First-principles data

1. manganese palladium oxide MnPd2O6 (Pm): r²SCAN+U ρ 6.14 g/cm3, energy relative to competing phases 27 meV per atom
2. magnesium gallium sulfide MgGa2S4 (I-4): r²SCAN+rVV10 ρ 3.17 g/cm3, energy relative to competing phases 13 meV per atom, atomisation energy per atom 3.95 eV/atom
3. Bi2AlO4Br (P4/nbm): r²SCAN+rVV10 ρ 7.68 g/cm3, atomisation energy per atom 4.59 eV/atom
4. cesium chromium telluride CsCrTe2 (I-4m2): r2SCAN ρ 4.84 g/cm3, energy relative to competing phases 136 meV per atom, atomisation energy per atom 2.84 eV/atom, density of states at the Fermi level 0.49 per eV per atom
5. rhombohedral TiBaO3: PBE ρ 5.79 g/cm3, energy relative to competing phases -25 meV per atom, atomisation energy per atom 6.41 eV/atom [experimental value: TiBaO3 (P4mm): density = 6.02 g/cm³ (300 K)]
6. cesium iron sulfide Cs3FeS3 (C2/m): r²SCAN+rVV10 ρ 3.90 g/cm3, energy relative to competing phases -17 meV per atom, atomisation energy per atom 3.58 eV/atom
7. L21 SnCo2Sc: r2SCAN ρ 7.78 g/cm3, energy relative to competing phases -17 meV per atom, atomisation energy per atom 4.55 eV/atom, density of states at the Fermi level 0.26 per eV per atom
8. BeGeN2 (Pna21): r2SCAN ρ 4.96 g/cm3, energy relative to competing phases -161 meV per atom, atomisation energy per atom 5.08 eV/atom
9. lithium cobalt nitride Li5CoN3 (C2/m), NSP calculation: r2SCAN ρ 2.84 g/cm3, atomisation energy per atom 3.36 eV/atom, density of states at the Fermi level 0.338 per eV per atom
10. potassium platinum fluoride KPtF6 (R-3): PBE ρ 4.39 g/cm3, energy relative to competing phases -58 meV per atom, atomisation energy per atom 3.44 eV/atom, density of states at the Fermi level 1.03 per eV per atom
11. copper molybdenum chloride Cu3Mo2Cl9 (R32): r²SCAN+rVV10 ρ 3.39 g/cm3, energy relative to competing phases 113 meV per atom, atomisation energy per atom 3.47 eV/atom
12. indium iodide InI3 (R-3): r²SCAN+rVV10 ρ 5.28 g/cm3, energy relative to competing phases -131 meV per atom, atomisation energy per atom 2.37 eV/atom [experimental value: InI3 (P21/c): cohesive energy = 2.06 eV per atom (heats of formation); InI3 (monoclinic, P21/c): density = 4.69 g/cm³ (298 K)]
13. calcium hafnium fluoride CaHfF6 (P-31c): r2SCAN ρ 4.07 g/cm3, atomisation energy per atom 5.84 eV/atom
14. Sm2Sb2AsTe (P4mm): r2SCAN ρ 7.41 g/cm3, energy relative to competing phases 192 meV per atom, density of states at the Fermi level 0.45 per eV per atom
15. thallium mercury tin sulfide Tl2HgSnS4 (I-42m): r²SCAN+rVV10 ρ 6.98 g/cm3, atomisation energy per atom 3.09 eV/atom [experimental value: density = 6.876 g/cm³ (tetragonal, calculated from X-ray cell)]
16. lanthanum fluoride LaF3 (P63/mmc): r2SCAN ρ 5.92 g/cm3, energy relative to competing phases 19 meV per atom, atomisation energy per atom 6.13 eV/atom [experimental value: LaF3 (P-3c1): cohesive energy = 6.13 eV per atom (heats of formation); LaF3 (hexagonal, P-3c1): density = 5.9 g/cm³ (298 K)]